DFT results

compound & space group & method & formation enthalpy [eV/atom] & observed \\
\hline
CuAu-ordered InGaP$_{2}$ & P$\bar{4}$m2 & r2SCAN & -0.4 & - \\
ScZrTe$_{3}$ & R3m & r2SCAN & -1.2 & - \\
Li$_{2}$Ta$_{2}$TeSe$_{3}$ & P3m1 & r2SCAN & -1.0 & - \\
2H-molybdenum(IV) selenide & - & r2SCAN+rVV10 & -0.7 & formation enthalpy = -234.4 kJ/mol, or -0.8098 eV/atom (298 K, fluorine combustion calorimetry) \\